{"compound": "a-SrTiO₃", "system": "reaction Ti-O + H2O → Ti-OH + H-O of one molecule with one Ti-O bond, attack on the Ti of one TiO5 unit, at a 1.96 Å bond selected for a low-lying product, leaving O shared by 2 Ti and 1 Sr at 103° and 121° to that bond", "method": "PBE0-D3(BJ) on r²SCAN+rVV10 geometries", "remark": "a learned potential made the glass; the attacked bond doesn't fully break", "calculated gap of the cell at Γ (at the transition state) [eV]": 5.62, "calculated gap of the cell at Γ (in the product) [eV]": 5.56}
{"compound": "interstitial C in a stack of monoclinic HfO2(010) between TiN(001) electrodes", "system": "2.1 Å from the electrode's outer plane at interface 1, 9.4×10¹³ per cm²", "method": "LAK", "remark": "one site in one model; the defect moves or rebonds away from this site; includes another atom's leaving its site; includes a wider rearrangement of the stack; only its sign was checked against measurements", "shift of the electron barrier (positive if the effective work function rises) [eV]": 0.95}
{"compound": "zinc-blende gallium arsenide", "system": "tantalum dopant on a gallium site", "method": "G₀W₀@r²SCAN + r²SCAN relaxation energies", "remark": "spin-orbit coupling matters here, and is left out; less sure for a partly filled d or f shell; a charge may not be stable; not converged with the cell's size; not checked against measurements", "transition level above valence band (+2/+1) [eV]": 0.33}
{"compound": "gaseous V", "system": "name: vanadium atom", "method": "ωB97M-V//ωB97X-D3(BJ)", "remark": "not checked against measurements; a ground state's spin is unsure", "adiabatic electron affinity [eV]": 0.45}
{"compound": "HfBr₂⁻ formation by electron attachment to gas-phase HfBr₃ with loss of a neutral bromine atom", "method": "ωB97M-V//ωB97X-D3(BJ)", "remark": "not checked against measurements", "thermochemical threshold energy at 0 K [eV]": 2.93}
{"compound": "hexagonal gallium nitride", "system": "defect pair of an oxygen dopant on a nitrogen site and a missing nitrogen atom, minimum-energy configuration at every charge state", "method": "HSE06", "remark": "not checked against measurements", "lowest principal value of the elastic dipole (positive if it expands the crystal) (charge +1, Fermi level at the valence band top) [eV]": -4.5, "middle principal value of the elastic dipole (positive if it expands the crystal) (charge +1, Fermi level at the valence band top) [eV]": -3.4, "highest principal value of the elastic dipole (positive if it expands the crystal) (charge +1, Fermi level at the valence band top) [eV]": 5.1}
{"compound": "bare (1̄11) surface of monoclinic HfO₂", "system": "O atom (bonded to C, and to Hf of the surface; accepting an H bond from O) of intact adsorbed acetylacetone (enol), adsorbed at a surface density of 0.76 × 10¹⁴ per cm²", "method": "r²SCAN ΔSCF on r²SCAN+rVV10 geometries", "remark": "not checked against measurements; at best metastable, as a reacted form is lower", "core-level O 1s binding-energy shift (relative to O bonded to C in gaseous Hacac) [eV]": -0.58, "initial-state part of the O 1s shift (relative to O bonded to C in gaseous Hacac) [eV]": 0.74, "final-state (screening) part of the O 1s shift (relative to O bonded to C in gaseous Hacac) [eV]": -1.32}
{"compound": "the gas-phase dissociation AsMe2(SMe)⁺ → AsMe2 + SMe⁺", "method": "ωB97M-V//ωB97X-D3(BJ)", "remark": "not checked against measurements", "dissociation energy at 0 K [eV]": 3.85}
{"compound": "w-AlN:La with La at 8.33% of cation sites", "system": "(0001) film, -3% biaxial strain, one Al₄₄La₄N₄₈ SQS", "method": "r²SCAN+rVV10", "remark": "this method missed its lab check", "electromechanical coupling kt² [%]": 2.6}
{"compound": "gas-phase reaction Cu(nacnac)(C2H4) → Cu(nacnac) + C2H4", "system": "nacnac: N,N'-dimethyl-2,4-pentanediiminato", "method": "PBE0-D3(BJ)", "remark": "this method missed its lab check", "bond dissociation enthalpy at 298 K [kJ/mol]": 139.2, "reaction entropy at 298 K and 1 bar [J/(mol K)]": 167}
{"compound": "aqueous species Cu(C₃H₄N₂)(H₂O)₅²⁺", "system": "octahedral, doublet, ligand bound by 1 ring N, protonated at ring N; ligand, in any protonation state: pyrazole", "method": "ωB97M-V/SMD//B3LYP-D4 with 12 explicit outer waters", "total intrinsic atomic orbital charge on the outer waters [e]": 0.48}
{"compound": "wurtzite GaN with Mg on 25% of the cation sites and Ti on 25% of the cation sites", "system": "stress-free, one quasi-random Ga24Mg12Ti12N48 cell", "method": "LDA", "remark": "not checked against measurements", "electromechanical coupling kt² [%]": 6.8}
{"compound": "near-interface oxygen vacancy in a-HfO₂/a-SiO₂", "system": "5.5 Å into the amorphous HfO2 from interface 1, total charge +1, reaction: H in the O vacancy → the vacancy + H on a nearby anion", "method": "r2SCAN", "remark": "one path at one site in one model; the products have a lower arrangement; only H's modes are counted; not checked against measurements", "zero-point correction to the forward barrier (with hydrogen) [eV]": -0.052, "zero-point correction to the forward barrier (with deuterium) [eV]": -0.037, "zero-point correction to the reverse barrier (with hydrogen) [eV]": -0.131, "zero-point correction to the reverse barrier (with deuterium) [eV]": -0.093, "zero-point correction to the reaction energy (with hydrogen) [eV]": 0.078, "zero-point correction to the reaction energy (with deuterium) [eV]": 0.056}
{"compound": "pristine p(2×2)-reconstructed Si(100) with buckled dimers", "system": "N atom (bonded to H and 2 C) of intact adsorbed pyrrole, adsorbed at a surface density of 0.85 × 10¹⁴ per cm²", "method": "HSE06 ΔSCF on r²SCAN+rVV10 geometries", "remark": "not checked against measurements", "core-level N 1s binding-energy shift (relative to N bonded to H and 2 C in gaseous pyrrole) [eV]": -2.57}
{"compound": "isolated system of one neutral manganese atom and one neutral cadmium atom", "system": "head-on impact, CM-frame energies, lowest electronic state obtained", "method": "scalar-relativistic MP2", "remark": "not checked against measurements", "distance of closest approach (at 1 eV) [Å]": 2.339, "distance of closest approach (at 3 eV) [Å]": 2.046, "distance of closest approach (at 10 eV) [Å]": 1.707, "distance of closest approach (at 30 eV) [Å]": 1.401, "distance of closest approach (at 100 eV) [Å]": 1.085, "distance of closest approach (at 300 eV) [Å]": 0.830}
{"compound": "amorphous In-Ga-Zn oxide (In:Ga:Zn = 10:1:1)", "system": "O atom (bonded to 3 In and 1 Zn; 3.89 Å from the defect) at an O vacancy holding two H (charge +2; as one H on metal and a hydroxyl; the missing O was bonded to 3 In and 1 Zn; nearest metals In at 1.9 Å, In at 2.3 Å, Zn at 2.6 Å, In at 2.8 Å and In at 3.4 Å)", "method": "r2SCAN", "remark": "such values missed their lab check; a learned potential made the glass", "quadrupole coupling C_Q of ¹⁷O [MHz]": -1.19, "field-gradient asymmetry η": 0.83}
{"compound": "self-trapped holes (a peroxide at charge +2) in amorphous In-Ga oxide (In:Ga = 3:1)", "system": "charge +2, as a peroxide ion, with O bonded to Ga at 1.91 Å, In at 2.27 Å, and O bonded to In at 2.17 Å, In at 2.20 Å", "method": "r2SCAN", "remark": "a learned potential made the glass", "O-O bond length [Å]": 1.480, "highest harmonic wavenumber of the defect's atoms, with the host held [cm-1]": 875, "mean Bader charge of that O [e]": -0.70}
{"compound": "atomic H adsorbed on a free sheet of graphene", "system": "adsorbate surface density 0.77 × 10¹⁸ m⁻²", "method": "r²SCAN+rVV10", "remark": "not checked against measurements", "adsorption energy (negative if bound) [eV]": -0.86, "adsorption energy (against half a free H2 molecule) [eV]": 1.48}
{"compound": "niobium", "space_group": "Im3̄m, No. 229", "system": "freestanding NW (wire axis ∥ [111], D = 1.24 nm), 19 atoms per unit cell", "method": "r2SCAN", "remark": "magnetic here, unlike the bulk, perhaps spuriously; functionals differ widely on its moments", "largest atomic magnetic moment [μB]": 0.32, "lowest atomic magnetic moment (negative if opposed to the largest) [μB]": -0.13, "net sum of the atomic magnetic moments (per 19-atom cell) [μB]": 1.73}
{"compound": "gaseous CoHF2⁻", "system": "quartet, anion of: difluorohydridocobalt", "method": "ωB97X-D3(BJ)", "Hirshfeld charge on the Co atom [e]": 0.14, "Hirshfeld charge on the H atom [e]": -0.24, "Hirshfeld charge on each F atom [e]": -0.45, "Hirshfeld spin population on the Co atom": 2.74, "Hirshfeld spin population on the H atom": 0.07, "Hirshfeld spin population on each F atom": 0.10}
{"compound": "amorphous 3:1:1 indium-gallium-zinc oxide", "system": "Ga atom (neighbours O at 1.86, 1.87, 1.94 and 1.96 Å; H at 1.67 Å; nearest metal Ga at 3.07 Å; 1.67 Å from the defect) at interstitial H (charge -1; as H on metal; nearest metals Ga at 1.7 Å, In at 1.8 Å, Zn at 2.7 Å, In at 3.2 Å and In at 3.3 Å)", "method": "LAK on r²SCAN geometries", "remark": "such values missed their lab check; a learned potential made the glass; usually not the lowest form at this charge; the sign means little, as η is near 1", "quadrupole coupling C_Q of ⁷¹Ga [MHz]": -17.5, "field-gradient asymmetry η": 0.99}
{"compound": "SiO₂ (amorphous, 4.1 surface OH per nm²)", "system": "surface O atom (bonded to Si, and to Mo of the adsorbate; accepting an H bond from O; 0.7 Å below the adsorbate-free surface's top heavy atom) beside reacted Mo(NtBu)2(NMe2)2 (turned into C12H31MoN4 (with H from the slab, on O)), adsorbed at a surface density of 0.34 × 10¹⁴ per cm²", "method": "r²SCAN on r²SCAN+rVV10 geometries", "remark": "one small patch, and a learned potential made the glass; the surface is metastable, as it has a lower form; other products may be lower", "Bader charge of O (ground state) [e]": -1.49, "Bader charge of O (with the core hole, counting its charge) [e]": -0.87}
{"compound": "amorphous In-Ga-O with In:Ga = 1:1", "system": "O atom (bonded to 2 In and 1 Ga; 2.81 Å from the defect) at interstitial H (charge +1; as a hydroxyl; nearest metals Ga at 2.4 Å, Ga at 2.5 Å, In at 2.5 Å, In at 2.6 Å and Ga at 3.1 Å)", "method": "r2SCAN", "remark": "such values missed their lab check; a learned potential made the glass", "quadrupole coupling C_Q of ¹⁷O [MHz]": 4.57, "field-gradient asymmetry η": 0.13}
{"compound": "Al(CH₃)₂F adsorbed on the Mo(110) surface", "method": "detailed balance with unit sticking on rev-vdW-DF2", "remark": "this method missed its lab check on binding energies; a pose with a barely broken bond is lower; some starts fell apart, so it may be short-lived", "log10 of the desorption rate constant in s⁻¹ (200 °C)": -0.2, "log10 of the desorption rate constant in s⁻¹ (300 °C)": 2.9, "log10 of the desorption rate constant in s⁻¹ (400 °C)": 5.1}
{"compound": "product complex of the gas-phase reaction HfCp2Cl2 + Si(OH)2(OSiH3)2 → Hf(OSi(OH)(OSiH3)2)CpCl2 + CpH", "system": "singlet; second reactant: a molecular model of a geminal silanol; surface modeled: silica", "method": "ωB97X-D3(BJ)", "H-C distance (bond that the reaction forms) [Å]": 1.10, "H-C Mayer bond order (bond that the reaction forms)": 0.91}
{"compound": "2H-tungsten diselenide", "space_group": "P6₃/mmc, No. 194", "system": "selenium divacancy, 2H polytype, at the measured lattice, charge 0, atom: W with 4 Se at 2.53 to 2.54 Å and 2 W at 2.80 Å, 2.3 Å from the defect", "method": "HSE06 ΔSCF on r²SCAN geometries", "remark": "such values missed their lab check, which had only other elements", "core-level W 4f binding-energy shift (relative to the perfect crystal) [eV]": 0.01}
{"compound": "gas-phase reaction Al(NMe2)(OH)2 → Al(NMe2)(OH) + OH", "method": "ωB97M(2)//PBE0-D3(BJ)", "remark": "not checked against measurements", "bond dissociation enthalpy at 298 K [kJ/mol]": 535.3}
{"compound": "hydroxylated m-ZrO₂(1̄11) slab carrying 4.5 bridging OH per nm²", "system": "reaction EtOH → OEt* + H* (by O-H scission; EtOH = ethanol), 1.33 nm² periodic slab, gas held at 10 Pa", "method": "transition-state theory on rev-vdW-DF2//r²SCAN+rVV10", "remark": "this method missed its lab check on sticking probabilities; a lower path may exist; includes a rearrangement of the surface; with estimated vibrations", "log10 of the rate constant of the reaction from the adsorbed state in s⁻¹ (250 °C)": 8.6}
{"compound": "cobalt aluminide", "space_group": "Pm3̄m, No. 221", "system": "boron interstitial defect, B₂H₆ and H₂ partial pressures of 1 bar each, compound formation neglected", "method": "r2SCAN", "remark": "not checked against measurements; run without spin, though r2SCAN would give the crystal moments", "log10 of the solubility in B atoms per host atom (100 °C)": -40.8, "log10 of the solubility in B atoms per host atom (400 °C)": -20.3, "log10 of the solubility in B atoms per host atom (800 °C)": -10.7}
{"compound": "V_O defect in a stack of a-ZrO₂ sandwiched between Pt(111) electrodes", "system": "in the a-ZrO₂ dielectric, 7.7 Å from the terminating plane of the electrode at interface 1, first shell of 4 Zr, density per area 9.9×10¹³ cm⁻²", "method": "LAK", "remark": "one site in one model; the defect moves or rebonds away from this site; includes another atom's leaving its site; run without spin", "charge state at the electrode's Fermi level [e]": 2, "number of Bader electrons that the electrode gains from the defect": 0.76}
{"compound": "aqueous conversion of [NbO(C2O4)(OH)(H2O)2] (distorted octahedral, singlet, ligand bound by 2 carboxyl O) to [NbO(C2O4)(OH)(H2O)3] (pentagonal bipyramidal, singlet, ligand bound by 2 carboxyl O)", "system": "balanced by liquid water; ligand, in any protonation state: oxalate", "method": "PBE0-D3(BJ)/SMD//B3LYP-D4 with no outer waters", "remark": "not checked against measurements", "standard Gibbs energy change at 25 °C [kJ/mol]": 12.0}
{"compound": "gaseous SiHFCl", "system": "name: chlorofluorosilyl radical", "method": "ωB97M-V//ωB97X-D3(BJ)", "root-mean-square radius of the orbital emptied by vertical ionization [Å]": 1.6}